Within r²SCAN ΔSCF, substitutional sulfur on the oxygen site (S<sub>O</sub>) in baddeleyite-type HfO<sub>2</sub> (charge +2, on the O site with 3 Hf at 2.04 to 2.14 Å, atom: Hf with 6 O at 2.02 to 2.27 Å and 1 S at 2.49 Å, 2.3 Å from the defect) (remark: such values missed their lab check, which had only other elements; the frozen core may make Hf's shifts 10 to 20% too large) is found to have a Hf 4f core-level shift (CLS) referenced to the ideal bulk crystal of 0.40 eV, a Hf 4f initial-state CLS vs. defect-free bulk of 0.56 eV and a final-state term of the Hf 4f CLS (referenced to the defect-free bulk) of -0.16 eV. A Hf atom (bonded to 5 O at 1.95 to 2.10 Å; 6.1 Å into the amorphous HfO2 from the interface) in a stack of amorphous SiO<sub>2</sub> with an amorphous HfO<sub>2</sub> overlayer (model #2) was studied in HSE06 ΔSCF (remark: atoms' shifts narrowly missed their lab check; one small model of the interface; the frozen core made Hf's shifts 21% too large in test molecules), where its Hf 4f chemical shift from the average binding energy in the bulk-like region of the amorphous HfO<sub>2</sub> equals -0.45 eV. Within PBEsol ΔSCF on r²SCAN geometries, substitutional nitrogen on the oxygen site (N<sub>O</sub>) in HfZrO<sub>4</sub> (Pc) (polar orthorhombic phase, Hf and Zr in alternate (001) planes, charge +1, on the O site with 2 Hf at 2.04 to 2.13 Å and 1 Zr at 2.17 Å, atom: Hf with 6 O at 2.03 to 2.18 Å and 1 N at 2.20 Å, 2.2 Å from the defect) (remark: such values missed their lab check, which had only other elements; the frozen core may make Hf's shifts 10 to 20% too large) is found to have a Hf 4f core-level shift (CLS) referenced to the ideal bulk crystal of -0.13 eV.